DFT results

Task: estimate the r2SCAN+rVV10 result for the reaction O-H* + Ta(NMe2)5 → O-Ta(NMe2)4* + HNMe2 (Ta(NMe2)5 = pentakis(dimethylamido)tantalum) at a full inhibitor layer of bis(dimethylamino)dimethylsilane (bound by SiMe2(NMe2)2 + H* → SiC4H12N* + C2H7N; 2.1 per nm²), less one molecule per cell, on amorphous SiO2 with 4.1 OH/nm² (1.45 nm² of surface per supercell) (remark: not checked against measurements; one patch of a glass that a learned potential made; the reference layer relaxed to a lower form; the slab has a lower form).
Answer: transition-state energy (relative to the separated reactants) -0.39 eV, activation barrier (from the adsorbed state) 0.46 eV, shift of the transition-state energy by the inhibitor (inhibited less uninhibited surface, each at its best site) 0.83 eV, reaction energy (from the separated reactants to the adsorbed products) -1.09 eV and reaction energy (from the separated reactants to the separated products) -0.52 eV